DFT results

| compound | symmetry | system | method | remark | result |
|---|---|---|---|---|---|
| monoclinic ZrO2 | P2_1/c, #14 | Y-Cl pair (Y(Zr)–Cl(O)), charge -1, spin 1/2, on the O site with 3 Zr at a mean 2.09 Å, about C1 symmetry, nucleus: O with 4 Zr at 2.12 to 2.34 Å, 2.12 Å from the atom with the most spin | r2SCAN on HSE06 geometries | in a test radical the isotropic part was over 25% off the all-electron value | isotropic ¹⁷O hyperfine constant A_iso -2.39 MHz; axial component of the ¹⁷O hyperfine tensor, (A∥ − A_iso)/2 -5.96 MHz |
| HfZrO4 | Pc | Mg on Hf's site next to a vacancy of O, polar orthorhombic phase, Hf and Zr in alternate (001) planes, charge -1, spin 1/2, on the O site with 2 Hf and 1 Zr at a mean 2.11 Å, about C1 symmetry, nucleus: O with 2 Hf at 2.12 to 2.24 Å and 2 Zr at 2.15 to 2.23 Å, 2.23 Å from the atom with the most spin | HSE06 | - | isotropic ¹⁷O hyperfine constant A_iso -11.2 MHz; axial component of the ¹⁷O hyperfine tensor, (A∥ − A_iso)/2 -1.24 MHz; e²qQ/h for ¹⁷O -1.32 MHz; electric field gradient asymmetry parameter 0.16; net spin within the atom's Voronoi cell 0.010 electrons; s contribution to the site's PAW-sphere spin magnetisation 0.001 electrons |
| corundum (Al2O3) | - | La-C pair (La(Al)–C(Al)), charge -2, spin 1/2, about C1 symmetry, nucleus: O with 3 Al at 1.77 to 1.83 Å, 2.43 Å from the atom with the most spin | HSE06 | - | isotropic ¹⁷O hyperfine constant A_iso -50.2 MHz; axial component of the ¹⁷O hyperfine tensor, (A∥ − A_iso)/2 -9.44 MHz; e²qQ/h for ¹⁷O 3.52 MHz; electric field gradient asymmetry parameter 0.63; net spin within the atom's Voronoi cell 0.058 electrons; s contribution to the site's PAW-sphere spin magnetisation 0.006 electrons |
| beta-Ga2O3 | - | Cd on the Ga site, charge 0, spin 1/2, on the Ga site with 6 O at a mean 2.00 Å, about C1 symmetry, nucleus: O with 2 Ga at 1.81 to 1.90 Å and 1 Cd at 2.17 Å, 3.42 Å from the atom with the most spin | HSE06 | - | isotropic ¹⁷O hyperfine constant A_iso -5.11 MHz; axial component of the ¹⁷O hyperfine tensor, (A∥ − A_iso)/2 -9.35 MHz; e²qQ/h for ¹⁷O 4.40 MHz; electric field gradient asymmetry parameter 0.82; net spin within the atom's Voronoi cell 0.054 electrons; s contribution to the site's PAW-sphere spin magnetisation 0.001 electrons |
| monoclinic HfO2 | P21/c | W on Hf's site next to a vacancy of O, charge +2, spin 1, on the O site with 3 Hf at a mean 2.08 Å, about C1 symmetry, nucleus: O with 1 W at 2.02 Å and 3 Hf at 2.19 to 2.32 Å, 2.02 Å from the atom with the most spin | HSE06 | - | isotropic ¹⁷O hyperfine constant A_iso -4.06 MHz; axial component of the ¹⁷O hyperfine tensor, (A∥ − A_iso)/2 2.80 MHz; e²qQ/h for ¹⁷O -2.70 MHz; electric field gradient asymmetry parameter 0.29; net spin within the atom's Voronoi cell 0.070 electrons; s contribution to the site's PAW-sphere spin magnetisation 0.001 electrons |
| periclase (MgO) | - | vacancy-N pair (V(Mg)–N(O)), charge +1, spin 1, about Cs symmetry, nucleus: O with 6 Mg at 2.09 to 2.18 Å, 2.81 Å from the atom with the most spin, mean of 2 alike | r2SCAN on HSE06 geometries | in a test radical the isotropic part was over 25% off the all-electron value | isotropic ¹⁷O hyperfine constant A_iso -1.70 MHz; axial component of the ¹⁷O hyperfine tensor, (A∥ − A_iso)/2 -1.94 MHz |